According to r2SCAN+rVV10, C9H20Cl2O4Ti (P-1) has an atomic volume of 9.3 Å3/atom.
At the HSE06 level, AgBr8KSc2 (No. 10) shows a theoretical Eg of 3.17 eV.
At the r2SCAN shifted to the HSE06 gap level, Cu4NaO12Te2Tl3 (No. 12) shows a refractive index n at 4° from [100] (λ = 589 nm) of 2.06, a n (E ∥ b, λ = 589 nm) of 2.19 and a n(589 nm) nearly ⊥ ab of 2.30.
At the r2SCAN level, AgF12Hg6 (No. 148) shows a position of the reflectivity dip of 680 nm and a reflectivity at the dip of 1 %.
At the HSE06 level, Cl8Ge2MnPb (No. 2) shows a theoretical Eg of 4.12 eV.
At the r2SCAN level, AuB2Ir2 (No. 139) shows a volume-normalized absorption cross section of a small nanosphere in water (400–700 nm) of 12 μm²/μm³ and a volume-normalized absorption cross section of a small nanosphere in water (700–1350 nm) of 3.5 μm²/μm³.
According to r2SCAN+rVV10, RbLaIn2Br6 (R3) has a CBM effective mass of 35.00 m₀.
At the GW (G0W0@r2SCAN) level, F4V (No. 14) shows a theoretical Eg of 3.98 eV.
According to r2SCAN+rVV10, La6P2PtS3 (No. 12) has a total spin mag. moment incl. SO coupling of 0.00 μB per formula unit.
According to r2SCAN, CaNSnY2 (No. 123) has an ε1 at 633 nm of 6.0 and an ε″(633 nm) of 9.0.
At the r2SCAN level, Ca8Rh2Au (Cm) shows a resistivity–mean free path product along the worst axis of 40.6 ×10⁻¹⁶ Ω m².
According to r2SCAN, Ba2Pd2Ge (Fdd2) has a resistivity–mean free path product along the worst axis of 539 ×10⁻¹⁶ Ω m².